When hafnium nitride (HfN) (#225) (shear plane (111), shear direction [11-2], remaining stresses zero) is calculated with r2SCAN meta-GGA, the distance between the Hf-N neighbours that the load stretches most (at 17.5% shear strain) is 2.365 Å, the distance between the Hf-N neighbours that the load stretches most (at 21% shear strain) is 2.394 Å and the distance between the Hf-N neighbours that the load stretches most (at 24.5% shear strain) is 2.426 Å.